At the r2SCAN ΔSCF on r2SCAN+rVV10 geometries level, a surface Ga atom (bonded to 5 O and F; 2.9 Å below the adsorbate-free surface's top heavy atom) beside reacted SiMe3Cl (split into C3H9Si (on F) and Cl (on Ga)) on fluorinated β-Ga2O3(010) (terminal F 2.9 nm⁻², bridging F 8.7 nm⁻²) (surface concentration Γ = 0.73 nm⁻²) (remark: its lab check passed, but had no case like this; the surface is metastable, as it has a lower form; other products may be lower) shows a Ga 2p3/2 binding energy shift relative to the substrate peak of 0.01 eV, a Ga 2p3/2 BE shift from the substrate line (initial-state part only) of -0.15 eV and a Ga 2p3/2 core-level shift from the substrate line (final-state part only) of 0.16 eV. According to HSE06-D3(BJ)//r2SCAN+rVV10, the reaction O-InEt2* + O3 → O-InEt(OOOEt)* (oxidant's insertion; following O-H* + InEt3 → O-InEt2* + C2H6; the grafted In is bonded to one O and one OH of the surface) on SiO2(101) surface (α-cristobalite) bearing 4.9 OH/nm² as single silanols (1.63 nm² surface cell) (remark: not checked against measurements) has a reaction energy relative to the separated reactants of -3.11 eV and a reaction energy relative to the separated reactants, product at the best site found of -3.31 eV.